First-principles data

CdZn3Sn2O8 (space group R-3m), neutral antisite Zn on the Sn sublattice, supercell size: 28 atoms by HSEsol → calculated HOMO-LUMO energy gap ΔE_HL 0.540 eV, net spin magnetization integrated over the cell 2 μ_B, largest on-site spin moment 0.468 μ_B
MnFe5Co6 (space group C2/m), Cu on the Co site (next to 6 Fe and 2 Mn), 1 out of 12 by r²SCAN → substitutional energy 1.05 eV
Sc5Sb4S(110) surface (space group I4/mmm), film 8.6 angstroms in thickness by GGA-PBEsol → electronic DOS in a window of about ±0.2 eV centered on the Fermi energy 0.328 states/eV per atom
Cu2ZnSiS4 (space group Pmn21), Bi substituting for Zn, 1 in 4 by DSH → calculated widest DOS gap near the Fermi level E_F 1.304 eV, calculated HOMO-LUMO energy gap ΔE_HL 1.304 eV, net spin magnetization integrated over the cell 1 μ_B, largest on-site spin moment 0.303 μ_B; vs measured: undoped Cu2ZnSiS4 (orthorhombic, wurtzite-derived, Pmn21): band gap = 2.94 eV
RbAlF2Cl2 (space group P4/mmm) by evGW@r²SCAN → calculated band gap E_g 9.51 eV
Ta2Pd9Ga (space group P4/mmm) by SOGGA → electronic DOS in a window of about ±0.4 eV centered on the Fermi energy 0.705 states/eV per atom
La2IrPt3Ga4 (space group C222), In substituting for Ga (site 3 of 3), 1 in 12 by r²SCAN+SOC (remark: doubtful: it includes the strain energy of another functional's geometry) → substitutional energy 0.95 eV
ScAgSe2 (space group P-3m1) by r²SCAN → shear modulus (VRH average) 21.66 GPa, Young's modulus (Voigt–Reuss–Hill average) 58.82 GPa, second-order elastic constant C11 112.8 GPa, second-order elastic constant C12 49.24 GPa, second-order elastic constant C13 46.77 GPa, second-order elastic constant C33 108.4 GPa